{"formula": "B1 YN", "case": "-0.75% uniaxial strain along [001]", "xc": "LDA", "energy difference ΔE with respect to the unstrained lattice [meV per atom]": 0.845, "uniaxial tensile stress (negative in compression) [GPa]": -2.637}
{"formula": "trigonal PbGeSeO6", "sg": "P312, No. 149", "case": "+0.75% uniaxial strain along [0001]", "xc": "MACE-MPA-0 (machine-learned potential)", "energy difference ΔE with respect to the unstrained lattice [meV per atom]": 0.248, "uniaxial tensile stress (negative in compression) [GPa]": 0.803}